Y4AgHg2Cd [R-3m] / DFT-PBEsol / bulk elastic modulus 72 GPa
CuAu-type GaInAs2 / PBE+D3 / bulk elastic modulus 57 GPa
rhombohedral PbEuTe2 [R-3m] / SevenNet-0 (machine-learned potential) / bulk elastic modulus 33 GPa
Ga4Te3Se [P-6m2] / PBE+D3(BJ) / bulk elastic modulus 27 GPa
3C-SiC [F-43m] / DFT-PBEsol / bulk elastic modulus 221 GPa [experimental value: bulk modulus 224 GPa (β (cubic))]
trigonal AlGaIn4N6 [P3m1] / DFT-PBEsol / bulk elastic modulus 150 GPa
2H-tungsten(IV) selenide [P63/mmc] / GFN1-xTB (tight binding) / bulk elastic modulus 55 GPa [experimental value: bulk modulus 72 GPa]
half-Heusler TaFeSb [F-43m] / DFT-PBE / bulk elastic modulus 175 GPa
orthorhombic NbRuBa2O6 [Pmmm] / SevenNet-0 (machine-learned potential) / bulk elastic modulus 146 GPa
Co2CCl2 [P-3m1] / rVV10 / bulk elastic modulus 61 GPa
Ag4PdNiSn2 [Pm] / SevenNet-0 (machine-learned potential) / bulk elastic modulus 95 GPa
tetragonal AgNaSe [P4/nmm] / DFT (LDA) / bulk elastic modulus 47 GPa
Sr2ZrSnO6 [P4mm] / SevenNet-0 (machine-learned potential) / bulk elastic modulus 139 GPa
monoclinic Sn2GeSi3N8 [Pm] / SevenNet-0 (machine-learned potential) / bulk elastic modulus 166 GPa
monoclinic NiPtCo2 [C2/m] / EAM (force field) / bulk elastic modulus 194 GPa
trigonal HgMgTe2 [P3m1] / WC / bulk elastic modulus 38 GPa
PtIrCu2 [R3m] / SevenNet-l3i5 (machine-learned potential) / bulk elastic modulus 222 GPa
monoclinic AlNbO4 (aluminum orthoniobate) [P21/c] / DFT-PBEsol / bulk elastic modulus 253 GPa
cubic RhAl3N [Pm-3m], fixed Fe3RhN cell / DFT-PBE / bulk elastic modulus 225 GPa
monoclinic Ge4C [C2/m] / GFN1-xTB (tight binding) / bulk elastic modulus 87 GPa
LiNa2CuSe2 [P-6m2] / PET-OMAD-S (machine-learned potential) / bulk elastic modulus 34 GPa
cubic aluminium nitride [F-43m] / PET-OMat-S+D3(BJ) (machine-learned potential) / bulk elastic modulus 198 GPa [experimental value: AlN (wurtzite, P63mc): bulk modulus 210 GPa (300 K, adiabatic, derived from single-crystal stiffnesses)]
trigonal InScN2 [P3m1] / PET-MAD-S 1.6 (machine-learned potential) / bulk elastic modulus 196 GPa
trigonal PdMn5 [P-3m1] / MACE-MPA-0 (machine-learned potential) / bulk elastic modulus 109 GPa